Computed values

Y$_3$In$_3$ZrSe$_8$ [R$\bar{3}$m] by r²SCAN+rVV10 shifted to the HSE06 gap → computed onset above band gap 1.03 eV, onset of direct absorption at 10 per μm 2.05 eV, direct absorption at 589 nm 11 per μm, efficiency of an ideal solar cell 0.5 μm thick by direct absorption 7.2 %